Calculated properties

PBEsol predicts that the band of the N-H stretch of hydrogen-bonded NH bonded to two Si (one mode per cell) at the reacting site after the step O-H* + Hf(NMe2)4 → O-Hf(NMe2)3* + HNMe2 on β-Si₃N₄(0001) with 6.0 OH/nm² and 6.0 NH/nm² (1.5 nm² cell) (remark: not checked against measurements; the product may have lower forms; rough, from few k-points) has an infrared band strength per cell, summed over the two in-plane axes of 270 km/mol.
G0W0@ωB97X-D3(BJ)//ωB97X-D3(BJ) predicts that gaseous W(NtBu)2(NMe2)2 (name: bis(tert-butylimido)bis(dimethylamido)tungsten (BTBMW)) (remark: not checked against measurements) has an electron binding energy of occupied level 7, numbered downward from the highest with degenerate levels taken together of 12.0 eV, an electron binding energy of occupied level 8, numbered downward from the highest with degenerate levels taken together of 12.0 eV, an electron binding energy of occupied level 9, numbered downward from the highest with degenerate levels taken together of 12.2 eV, an electron binding energy of occupied level 10, numbered downward from the highest with degenerate levels taken together of 12.8 eV, an electron binding energy of occupied level 11, numbered downward from the highest with degenerate levels taken together of 12.9 eV and an electron binding energy of occupied level 12, numbered downward from the highest with degenerate levels taken together of 12.9 eV.